Computed values

compound	space group	system	theory	remark	result
HfZrO4	Pc	F on O's site next to Y on Hf's site, polar orthorhombic phase, Hf and Zr in alternate (001) planes, charge 0, on the O site with 2 Hf at 2.04 to 2.13 Å and 1 Zr at 2.17 Å, atom: Y with 1 F at 2.20 Å and 6 O at 2.20 to 2.33 Å, part of the defect	PBEsol ΔSCF on r2SCAN geometries	such values missed their lab check, which had only other elements	Y 3d binding energy minus that of yttrium substituting for hafnium in charge state -1 0.41 eV
alpha-Al2O3	R-3c	Hf on Al's site next to Hf on Al's site, charge -1, spin 1/2, about Ci symmetry, nucleus: O with 2 Al at 1.74 to 1.83 Å and 2 Hf at 2.09 to 2.11 Å, 2.09 Å from the atom with the most spin, mean of 2 alike	DD-PBE0 on HSE06 geometries	-	isotropic ¹⁷O HFCC 0.10 MHz; electron–nuclear dipolar coupling constant T for ¹⁷O (A∥ = A<sub>iso</sub> + 2T) -3.87 MHz; ¹⁷O nuclear quadrupole coupling e²Qq/h -2.15 MHz; local spin population from Voronoi analysis 0.055 electrons
Zr/Ir(100), single adatom at a close-packed step	-	-	DFT-PBEsol	the same calculation in r2SCAN+rVV10 missed its lab check on barriers	energy barrier for adatom hops across the upper terrace 1.028 eV; E<sub>a</sub> for hopping along the step foot 0.678 eV; E<sub>a</sub> for step descent by hopping (initial state at the upper step edge) 1.791 eV; ES barrier for descent by hopping, E<sub>saddle</sub>(step) − E<sub>saddle</sub>(terrace) 0.923 eV; exchange barrier for interlayer transport down the step, measured from the upper-edge site 1.606 eV; excess energy of the exchange-descent transition state over the terrace-diffusion transition state 0.738 eV
Si at the Σ7 (321)[-111] symmetric tilt grain boundary in fcc Cu	-	substituting for Cu 0.7 Å from the boundary plane, one solute atom per 0.96 nm²	DFT-r2SCAN	this method missed its lab check	E<sub>seg</sub> vs. substitutional solute in bulk Cu (E<sub>seg</sub> < 0: segregation favored) -0.25 eV